Within PBEsol+D3(BJ), orthorhombic BaO4Br2 in Ccce, #68 (remark: doubtful: it relaxed to a cell whose proportions differ from the given one's by over 8%) is found to have a calculated smallest valence-to-conduction band gap at the same k-point of 1.138 eV.